First-principles data

Calculations on hexagonal WSe2(0001) on a cubic GaAs(100) substrate, fit 2 with r²SCAN+rVV10 yield a work of separation W_sep of 0.310 J m-2, a shortest nearest-neighbor distance across the interface of 3.03 Å and an interface dipole Δ of -0.284 eV. With r²SCAN+rVV10, we obtain for P63/mmc MoS2(0001) on F-43m InP(111)B a work of separation W_sep of 0.240 J m-2, a shortest nearest-neighbor distance across the interface of 3.28 Å and an interface dipole Δ of -0.0948 eV. Calculations on InSe(0001) (P63/mmc) on a tetragonal SrHCl(001) substrate with r²SCAN+rVV10 yield a work of separation W_sep of 0.177 J m-2, a shortest nearest-neighbor distance across the interface of 3.41 Å and an interface dipole Δ of -0.169 eV. With r²SCAN+rVV10, we obtain for cubic C(100) on a pyroxene-type BiGaO3(100) substrate a work of separation W_sep of 2.31 J m-2, a shortest nearest-neighbor distance across the interface of 1.41 Å and an interface dipole Δ of 2.23 eV. Calculations on orthorhombic LaYO3(100) on a chalcopyrite MgGeP2(001) substrate, fit 2 with r²SCAN+rVV10 yield a work of separation W_sep of 1.35 J m-2, a shortest nearest-neighbor distance across the interface of 1.65 Å and an interface dipole Δ of -1.80 eV. Calculations on Im-3m Li(100) on Cmcm ZrSi(010) with r²SCAN+rVV10 yield a work of separation W_sep of 1.74 J m-2, a shortest nearest-neighbor distance across the interface of 2.48 Å and a junction contact potential of -1.59 eV. With r²SCAN+rVV10, we obtain for I-43d Cu15Si4(110) on P6/mmm ZrB2(0001) a work of separation W_sep of 3.84 J m-2, a shortest nearest-neighbor distance across the interface of 2.54 Å and a junction contact potential of -0.251 eV. Calculations on Fm-3m HfO2(110) on Fd-3m Gd2Sn2O7(110) with r²SCAN+rVV10 yield a work of separation W_sep of 1.90 J m-2, a shortest nearest-neighbor distance across the interface of 1.96 Å and an interface dipole Δ of 0.181 eV. With r²SCAN+rVV10, we obtain for cubic BeSe(110) on a tetragonal PbTiO3(100) substrate a work of separation W_sep of 0.690 J m-2, a shortest nearest-neighbor distance across the interface of 1.52 Å and an interface dipole Δ of 1.43 eV. Calculations on tetragonal GeO2(100) on a tetragonal PrOI(001) substrate with r²SCAN+rVV10 yield a work of separation W_sep of 0.209 J m-2, a shortest nearest-neighbor distance across the interface of 3.42 Å and an interface dipole Δ of 0.145 eV. With r²SCAN+rVV10, we obtain for cubic ZrIr3(110) on a cubic CsPbF3(110) substrate (remark: this method failed a lab check: work of separation) a work of separation W_sep of 1.45 J m-2. With r²SCAN+rVV10, we obtain for cubic ZrIr3(100) on a tetragonal Cu2ZnSiTe4(001) substrate (remark: this method failed a lab check: work of separation) a work of separation W_sep of 2.36 J m-2.